DFT results

Si(100)-(2×1), with one H on each dimer atom, etch step (*Si)2(*SiH)SiF + F2(g) → (*Si)2SiF2 + *SiHF (F2 breaking the Si-Si dimer bond), 1.18 nm² cell / r2SCAN+rVV10 / zero-point correction to the reaction energy (from the separated reactants to the product) 0.09 eV